Calculations on a Co_i center in LiNbO3-type LiTaO3 with HSE06 (remark: a lower state may be missing; this method missed its lab check on levels) yield a zero-phonon line (ZPL) for hole capture at q = +1 of 3.89 eV, a lattice relaxation energy for hole capture by the +1 charge state of 1.14 eV, an average phonon energy for hole capture in charge state +1 of 65 meV, a HR factor S, lower limit (h⁺ capture, charge state +1) of 17.4, a classical barrier for nonradiative hole capture in charge state +1 of 1.66 eV and an Eem (radiative h⁺ capture, initial charge +1) of 2.75 eV.
Calculations on interstitial P in rock-salt PbSe (Fm-3m) with DD-RSH-CAM (remark: a lower state may be missing; this method missed its lab check on levels) yield a ZPL energy for electron capture by the 0 charge state of 0.35 eV, a reorganisation energy λ for electron capture by a centre of charge 0 of 0.17 eV, a mean phonon energy Eph for capture of an electron by the 0 charge state of 14 meV, a S (Huang–Rhys, lower bound) for e⁻ capture at q = 0 of 12.5 and a classical electron capture barrier for charge state 0 of 0.05 eV.
Calculations on a Pt_Ga center in ordered Ga0.875Al0.125As (No. 216) (ordered-alloy cell, site 4a, As coordination number 4, mean interatomic distance to these As atoms 2.46 Å) with HSE06 yield a zero-phonon line (ZPL) for hole capture at q = -1 of 0.78 eV, a lattice relaxation energy for hole capture by the -1 charge state of 0.11 eV, an average phonon energy for hole capture in charge state -1 of 24 meV, a HR factor S, lower limit (h⁺ capture, charge state -1) of 4.5, a classical barrier for nonradiative hole capture in charge state -1 of 1.06 eV and an Eem (radiative h⁺ capture, initial charge -1) of 0.67 eV.
Calculations on a Cr_As center in monoclinic As2Se3 (4e Wyckoff site, 3 Se neighbours, mean distance 2.42 Å) with DD-RSH-CAM (remark: this method missed its lab check on levels) yield a ZPL energy for electron capture by the 0 charge state of 1.19 eV, a reorganisation energy λ for electron capture by a centre of charge 0 of 0.33 eV, a mean phonon energy Eph for capture of an electron by the 0 charge state of 25 meV, a S (Huang–Rhys, lower bound) for e⁻ capture at q = 0 of 13.5, a classical electron capture barrier for charge state 0 of 0.56 eV and an emission peak energy for radiative electron capture in charge state 0 of 0.86 eV.
Calculations on an Y_Mg center in normal spinel MgAl2O4 with r2SCAN with HSE06 band edges + a polaron self-interaction correction (remark: this method missed its lab check on levels) yield a zero-phonon line (ZPL) for hole capture at q = 0 of 6.86 eV, a lattice relaxation energy for hole capture by the 0 charge state of 1.04 eV, an average phonon energy for hole capture in charge state 0 of 86 meV, a HR factor S, lower limit (h⁺ capture, charge state 0) of 12.2, a classical barrier for nonradiative hole capture in charge state 0 of 8.10 eV and a FWHM at 300 K of the luminescence from hole capture by a centre of charge 0 of 0.73 eV.
With r2SCAN+rVV10 with HSE06 band edges, we obtain for interstitial Pt in wurtzite CdS (P63mc) (remark: a lower state may be missing) a ZPL energy for electron capture by the +1 charge state of 1.36 eV, a reorganisation energy λ for electron capture by a centre of charge +1 of 0.31 eV, a mean phonon energy Eph for capture of an electron by the +1 charge state of 31 meV, a S (Huang–Rhys, lower bound) for e⁻ capture at q = +1 of 10.0, a classical electron capture barrier for charge state +1 of 0.87 eV and an emission linewidth at 300 K for electron capture by the +1 charge state of 0.32 eV.
With r2SCAN with HSE06 band edges + a polaron self-interaction correction, we obtain for K on Al's site in GaAl3P4 (P-43m) (an ordered alloy) (remark: a charge may not be stable) a ZPL energy for electron capture by the -1 charge state of 0.70 eV, a reorganisation energy λ for electron capture by a centre of charge -1 of 0.21 eV, a mean phonon energy Eph for capture of an electron by the -1 charge state of 40 meV, a S (Huang–Rhys, lower bound) for e⁻ capture at q = -1 of 5.3, a classical electron capture barrier for charge state -1 of 0.28 eV and an emission linewidth at 300 K for electron capture by the -1 charge state of 0.27 eV.
With HSE06, we obtain for a Rh_Hf center in ordered Hf0.5Zr0.5O2 (No. 2) (ordered phase of the alloy) a ZPL energy for electron capture by the 0 charge state of 3.67 eV, a reorganisation energy λ for electron capture by a centre of charge 0 of 0.83 eV, a mean phonon energy Eph for capture of an electron by the 0 charge state of 72 meV, a S (Huang–Rhys, lower bound) for e⁻ capture at q = 0 of 11.5, a classical electron capture barrier for charge state 0 of 2.45 eV and an emission peak energy for radiative electron capture in charge state 0 of 2.84 eV.
With HSE06, we obtain for a Ru_Si center in C1 N4 Si2 (No. 41) a ZPL energy for electron capture by the 0 charge state of 3.08 eV, a reorganisation energy λ for electron capture by a centre of charge 0 of 1.03 eV, a mean phonon energy Eph for capture of an electron by the 0 charge state of 102 meV, a classical electron capture barrier for charge state 0 of 1.03 eV, an emission peak energy for radiative electron capture in charge state 0 of 2.05 eV and an emission linewidth at 300 K for electron capture by the 0 charge state of 0.78 eV.
Calculations on a C_Zn center in ordered Mg0.5Zn0.5Se (No. 115) (ordered phase of the alloy) with r2SCAN+rVV10 with HSE06 band edges yield a ZPL energy for electron capture by the +1 charge state of 1.55 eV, a reorganisation energy λ for electron capture by a centre of charge +1 of 0.82 eV, a mean phonon energy Eph for capture of an electron by the +1 charge state of 30 meV, a S (Huang–Rhys, lower bound) for e⁻ capture at q = +1 of 27.0, a classical electron capture barrier for charge state +1 of 0.16 eV and an emission linewidth at 300 K for electron capture by the +1 charge state of 0.51 eV.
Calculations on a Hf_W center in 2H-WSe2 with HSE06 yield a ZPL energy for electron capture by the -1 charge state of 0.76 eV, a reorganisation energy λ for electron capture by a centre of charge -1 of 0.02 eV, an emission peak energy for radiative electron capture in charge state -1 of 0.74 eV and an emission linewidth at 300 K for electron capture by the -1 charge state of 0.07 eV.
Calculations on a W_i center in ordered ZnSe0.25S0.75 (No. 215) (ordered phase of the alloy) with DD-RSH-CAM (remark: a lower state may be missing; this method missed its lab check on levels) yield a zero-phonon line (ZPL) for hole capture at q = +1 of 2.25 eV, a lattice relaxation energy for hole capture by the +1 charge state of 0.31 eV, an average phonon energy for hole capture in charge state +1 of 27 meV, a HR factor S, lower limit (h⁺ capture, charge state +1) of 11.2, a classical barrier for nonradiative hole capture in charge state +1 of 3.06 eV and an Eem (radiative h⁺ capture, initial charge +1) of 1.94 eV.
Calculations on a Bi_Ga center in ordered Ga0.75Al0.25P (No. 215) (ordered phase of the alloy) with HSE06 yield a ZPL energy for electron capture by the +1 charge state of 1.17 eV, a reorganisation energy λ for electron capture by a centre of charge +1 of 0.17 eV, a mean phonon energy Eph for capture of an electron by the +1 charge state of 42 meV, a S (Huang–Rhys, lower bound) for e⁻ capture at q = +1 of 3.9, a classical electron capture barrier for charge state +1 of 1.53 eV and an emission peak energy for radiative electron capture in charge state +1 of 1.01 eV.
With HSE06, we obtain for an Ag_Nb center in ferroelectric LiNbO3 a ZPL energy for electron capture by the -2 charge state of 2.86 eV, a reorganisation energy λ for electron capture by a centre of charge -2 of 1.06 eV, a mean phonon energy Eph for capture of an electron by the -2 charge state of 76 meV, a S (Huang–Rhys, lower bound) for e⁻ capture at q = -2 of 13.9, a classical electron capture barrier for charge state -2 of 0.77 eV and an emission peak energy for radiative electron capture in charge state -2 of 1.80 eV.
Calculations on a Pd_i center in trigonal Te with r2SCAN+rVV10 with HSE06 band edges (remark: an unsure finite-size correction; a lower state may be missing; this method missed its lab check on levels) yield a zero-phonon line (ZPL) for hole capture at q = +1 of 0.32 eV.
Calculations on a Na_Zn center in ordered Mg0.25Zn0.75Se (No. 215) (ordered phase of the alloy) with r2SCAN with HSE06 band edges + a polaron self-interaction correction (remark: this method missed its lab check on levels) yield a ZPL energy for electron capture by the 0 charge state of 2.11 eV, a reorganisation energy λ for electron capture by a centre of charge 0 of 0.34 eV, a mean phonon energy Eph for capture of an electron by the 0 charge state of 24 meV, a S (Huang–Rhys, lower bound) for e⁻ capture at q = 0 of 13.7, a classical electron capture barrier for charge state 0 of 2.35 eV and an emission linewidth at 300 K for electron capture by the 0 charge state of 0.32 eV.